Simulation summary

When P replacing O in ZnInGaO₄ [R3m, rhombohedral] (ordered structure, O site coordinated by 3 Ga and 1 Zn, +1 charge state, P relaxed off-center, electron-phonon scattering neglected, defect concentration 1×10²⁰ cm⁻³, directionally averaged) is calculated with r2SCAN + T-matrix and Boltzmann transport (remark: this method missed its lab check on dopants that give free carriers; the defect's scattering is probably a little low; the real, disordered material conducts heat much less well), the 300 K lattice thermal conductivity with phonon MFPs boundary-limited to 20 nm is 4.63 W/(m K), the 300 K lattice thermal conductivity with phonon MFPs boundary-limited to 100 nm is 7.58 W/(m K) and the 300 K lattice thermal conductivity with phonon MFPs boundary-limited to 1000 nm is 12.6 W/(m K).
When a pair made of Nb replacing Hf and N at an interstitial site in baddeleyite-type HfO₂ (defect charge +2, C1 point symmetry) is calculated with RPBE at r2SCAN's lattice, the ⟨d(N–O)⟩ over 2 O neighbors of the defect N is 1.472 Å.
When the reaction O-H* + SiH2Me2 → O-SiHMe2* + H2 (first ligand exchange) on OH-terminated amorphous SiO₂ (4.1 OH nm⁻²) (1.45 nm² supercell) is calculated with transition-state theory on HSE06-D3(BJ)//r2SCAN+rVV10 with a ωB97M-V cluster correction (remark: r2SCAN+rVV10 missed its lab check on barriers; one patch of a glass that a learned potential made), the log10 surface reaction rate constant (s⁻¹, from the adsorbed state, 300 °C) is -2.7 and the log10 surface reaction rate constant (s⁻¹, from the adsorbed state, 400 °C) is -0.5.
When the reaction Ru(CH3)Cp(CO)* → Ru(CH3)(Cp)* + CO* on Ru(0001) is calculated with r2SCAN+rVV10//rev-vdW-DF2 (remark: the same calculation in rev-vdW-DF2 missed its lab check), the forward barrier E_a,fwd, referenced to the adsorbed reactant is 0.24 eV.
When the etch step (*Si)3SiH + H2O(g) + H2O(g) → (*Si)2SiH(OH) + *SiH + H2O(g) (H2O breaking the Si-Si back bond, with a second H2O as the proton's relay) on Si(111) whose top-layer Si atoms each carry one H (1.15 nm² surface cell) is calculated with transition-state theory on r2SCAN+rVV10 (remark: this method missed its lab check on barriers), the log10 k_ads→TS (s⁻¹) at 25 °C, adsorbed state as reactant is -25.5, the log10 k_ads→TS (s⁻¹) at 250 °C, adsorbed state as reactant is -10.5 and the log10 k_ads→TS (s⁻¹) at 600 °C, adsorbed state as reactant is -2.6.
We ran optB88-vdW//rev-vdW-DF2 on adsorbed MoI on Mo(110) with preadsorbed N at 10.7 atoms/nm² (surface cell area 1.12 nm²) (remark: the same calculation in rev-vdW-DF2 missed its lab check on clean surfaces; the layer rearranges into a lower form than its reference) and found that its formation energy E_f with respect to solid molybdenum and gaseous HI and H₂ is -2.31 eV.
We ran transition-state theory on PBE0-D3(BJ) on the gas-phase reaction WCl5 + H2 → WHCl4 + HCl (remark: not checked against measurements; spin-orbit coupling is treated only roughly) and found that its log10 of the pseudo-first-order rate coefficient (s⁻¹) at 200 °C under 100 Pa of the co-reactant is -6.7, its log10 of the pseudo-first-order rate coefficient (s⁻¹) at 300 °C under 100 Pa of the co-reactant is -4.8 and its log10 of the pseudo-first-order rate coefficient (s⁻¹) at 400 °C under 100 Pa of the co-reactant is -3.5.
When Mg-doped monoclinic HfO₂ (P21/c) with Mg on 3.12% of cation sites and charge-compensating vacancies on 1.56% of O sites (epitaxially strained to the (001) plane of the polar phase at -1% biaxial strain, in its own lowest-energy orientation, single Hf₃₁MgO₆₃ SQS) is calculated with r2SCAN+rVV10 (remark: not checked against measurements), the minimum pseudocubic lattice parameter is 4.965 Å, the intermediate pseudocubic lattice parameter is 5.171 Å and the longest pseudocubic lattice parameter is 5.290 Å.
When the isolated neutral Br–Te diatomic system (head-on impact, CM-frame energies, lowest electronic state obtained) is calculated with scalar-relativistic Hartree-Fock (remark: not checked against measurements), the r_min(E = 1000 eV) is 0.683 Å and the r_min(E = 3000 eV) is 0.4791 Å.
We ran r2SCAN+rVV10//rev-vdW-DF2 on the reaction Mo(N(CH3)2)2* → Mo(N(CH3)2)* + N(CH3)2* on Si-terminated tetragonal MoSi2(112) (remark: the same calculation in rev-vdW-DF2 missed its lab check; no saddle was found on the path) and found that its energy of the highest point on the proposed path relative to the adsorbed reactant is 0.98 eV.